When Tb₂Ta₃Si₄ (P2₁/c, no. 14) is calculated with DFT (r2SCAN), the E_form is -0.8 eV/atom. When LaRhGe (I4₁md, no. 109) (no spin) is calculated with DFT (r2SCAN), the V/N is 23 Å³/atom. When the (010) surface of Ga2TeSe2 (Cc) is calculated with band alignment in G0W0 (on r2SCAN's bands), the E_vac − E_VBM at the G0W0 level is 5.75 eV and the depth of the G0W0 conduction band minimum below the vacuum level at the most stable surface is 4.17 eV. When V₄Cr₅ (I4/mmm, no. 139) is calculated with DFT (r2SCAN), the E_form is 0.0 eV/atom. When the beta-stannous selenide(010) surface is calculated with r2SCAN+rVV10, the surface formation energy is 0.3 J/m2. We ran DFT (r2SCAN) on ZrTi₂N₄ (Fd-3m, no. 227) and found that its V/N is 12 Å³/atom. When Pd₃Pt₂ (I4/mmm, no. 139) is calculated with DFT (PBEsol), the net magnetic moment μ is 0.0 μB per atom. When BaSrZnWO6 (F-43m) is calculated with r2SCAN+rVV10, the electron density-of-states effective mass is 4.00 m0, the hole density-of-states effective mass is 10.01 m0, the minimum CB to CB+1 separation ΔE_min around the CBM is 0.59 eV, the effective electron mass m_n* in the direction of lowest mass is 1.68 m0, the m*_e along the heaviest axis is 1.68 m0 and the abs(E_c↑ − E_c↓) is 0.00 eV. We ran DFT (r2SCAN) on a neutral missing U atom (v_U) in UPt₃ (P6₃/mmc, no. 194) (U-rich) and found that its formation energy is 4.9 eV. When In₂Ta₃Se₆ (P-6m2, no. 187) is calculated with r2SCAN+rVV10, the theoretical density is 8.35 g/cm^3, the E_compound − E_competing phases is 17 meV/atom, the cohesive energy (E_coh) is 5.01 eV/atom and the total DOS at the Fermi energy is 0.29 per eV per atom. We ran DFT (r2SCAN) on the Ta₁₁V₄(211) surface (P4₂/mnm, no. 136) and found that its surface formation energy is 2.9 J/m2. We ran DFT (r2SCAN) on Mo₃Se₃Br (R-3, no. 148) (remark: the magnetic order is undecided) and found that its net magnetic moment μ is 0.0 μB per atom.